Simulation summary

At the rev-vdW-DF2//r²SCAN+rVV10 level, the reaction Ti(NMe2)4 → C8H23N4Ti* + H* (by C-H scission; Ti(NMe2)4 = tetrakis(dimethylamido)titanium) on clean Co(0001) surface (0.84 nm² supercell) (remark: r2SCAN+rVV10 missed its lab check on barriers; crowded by its periodic images) shows an activation barrier (from the adsorbed state) of 0.47 eV and a transition-state energy (relative to the separated reactants) of -1.32 eV. According to ωB97M-V//r²SCAN+rVV10, the reaction SiHCl(g) + H* → SiH2Cl* (insertion in a surface bond) at a surface Si atom on H-covered Si(110) (1.25 nm² cell) (remark: not checked against measurements) has an activation barrier (from the adsorbed state) of 0.26 eV, a transition-state energy (relative to the separated reactants) of -0.28 eV and a reverse barrier of 1.92 eV. According to HSE06-D3(BJ)//r²SCAN+rVV10, the etch step (*O)3ZrF + H2O(g) → (*O)2ZrF(OH)···*OH (H2O adding across the Zr-O back bond; Zr in place of the reacting Si atom) on OH-terminated SiO2(101) (α-cristobalite, single silanols, 4.9 OH nm⁻²) (1.63 nm² surface cell) (remark: r2SCAN+rVV10 missed its lab check on barriers) has an activation barrier (from the adsorbed state) of 0.84 eV, a transition-state energy (relative to the separated reactants) of -0.13 eV and a reverse barrier of 0.13 eV. At the r²SCAN+rVV10 level, the reaction Al-O + H2S → Al-SH + H-O of one molecule with one Al-O bond in amorphous-phase Al2O3 (attack at the Al of one AlO4 unit, 1.75 Å bond taken as typical, leaving O shared by 3 Al at 123° and 132° to this bond) (remark: barely checked against measurements; a learned potential made the glass; other bonds change too; probably about 0.2 eV too low, to judge by coupled cluster on molecules; the search is unsure in glasses with a metal; includes the molecule's move from another atom, where it may react more easily; the attacked bond doesn't fully break) shows an activation barrier (from the molecule's lowest state beside the bond) of 1.91 eV. According to RPBE//r²SCAN+rVV10, the reaction SiH2Cl2 → SiH2Cl* + Cl* (dissociative adsorption) on bare W(110) (1.13 nm² cell) (remark: r2SCAN+rVV10 missed its lab check on barriers; a barrierless path may exist; a lower path may exist) has an activation barrier (from the adsorbed state) of 0.05 eV, a transition-state energy (relative to the separated reactants) of -1.74 eV and a reverse barrier of 0.70 eV. According to r²SCAN+rVV10, the reaction PH3(g) → PH2* + H* (dissociative adsorption) at the two atoms of one dimer (bare Ge and bare Ge) on clean Si(001)-2×1 with its top two layers of Ge (2.36 nm² surface cell) (remark: this method missed its lab check on barriers) has an activation barrier (from the adsorbed state) of 0.96 eV, a transition-state energy (relative to the separated reactants) of -0.11 eV and a reverse barrier of 1.44 eV. At the r²SCAN+rVV10 level, the reaction H(g) + H* → H2(g) (abstraction by a radical) at a surface Si atom on H-covered pseudomorphic Si0.75Ge0.25(001)-2×1 with the in-plane lattice of Si, film strain −1.0% (2.36 nm² surface cell) (remark: this method missed its lab check on barriers; no saddle was found; one random arrangement of the alloy) shows an activation barrier (from the start of the path) of 0.00 eV. At the rev-vdW-DF2//r²SCAN+rVV10 level, the reaction N-H* + SiMe3(NMe2) → N-SiMe3* + HNMe2 (SiMe3(NMe2) = (dimethylamino)trimethylsilane) on TiN(111), with a full layer of NH in the places of the next N (0.93 nm² cell) (remark: r2SCAN+rVV10 missed its lab check on barriers) shows an activation barrier (from the adsorbed state) of 2.47 eV and a transition-state energy (relative to the separated reactants) of 1.89 eV. According to optB88-vdW//r²SCAN+rVV10, the reaction N-H* + AlMe3 → N-AlMe2* + CH4 (AlMe3 = trimethylaluminium) on amorphous Si3N4 with 4.3 NH2 and 4.3 NH per nm² (1.16 nm² cell) (remark: r2SCAN+rVV10 missed its lab check on barriers; its edge-sharing tetrahedra may be unusually reactive; one patch of a glass that a learned potential made; the slab has a lower form) has an activation barrier (from the adsorbed state) of 1.01 eV and a transition-state energy (relative to the separated reactants) of -0.62 eV. At the HSE06-D3(BJ)//r²SCAN+rVV10 level, the reaction Ge-H* + SiMe3(NMe2) → Ge-NMe2* + SiHMe3 (SiMe3(NMe2) = (dimethylamino)trimethylsilane) on 2×1-reconstructed Ge(100) with both atoms of each dimer terminated by one H apiece (1.28 nm² supercell) (remark: r2SCAN+rVV10 missed its lab check on barriers) shows an activation barrier (from the adsorbed state) of 1.57 eV and a transition-state energy (relative to the separated reactants) of 0.98 eV. At the rev-vdW-DF2//r²SCAN+rVV10 level, the reaction Al(CH3)3(g) → Al(CH3)2* + CH3* (dissociative adsorption; Al(CH3)2 goes to the As atom and CH3 to the Al atom) at two bonded surface atoms (bare Al and bare As) on bare AlAs(110) (1.36 nm² surface cell) (remark: r2SCAN+rVV10 missed its lab check on barriers) shows an activation barrier (from the adsorbed state) of 0.16 eV, a transition-state energy (relative to the separated reactants) of -1.12 eV, a reverse barrier of 0.27 eV and an overall barrier (largest rise from any state to a later one) of 0.16 eV. According to r²SCAN+rVV10, the etch step *Re + *F → ReF(g) (the Re is an adatom, and takes F from the terrace) on Re(0001) with 1.0 F per nm² on its terrace (1.05 nm² cell) (remark: not checked against measurements; a higher saddle may lie on the way) has an activation barrier of 0.44 eV and a reverse barrier (from the adsorbed products) of 1.41 eV.